Calculated properties

tetragonal calcium samarium aluminum oxide (CaSmAlO4) in I4mm | DFT-r2SCAN | E_f -3.50 eV/atom
monoclinic MoO2(SeO3) in P2_1/m | r²SCAN+rVV10 | E_f -1.50 eV/atom
trigonal nickel hafnium selenide (NiHfSe2) in P3m1 | DFT-r2SCAN | E_f -1.04 eV/atom
rhombohedral ordered Cs1.5Rb0.5O in R-3m | DFT-r2SCAN | E_f -1.09 eV/atom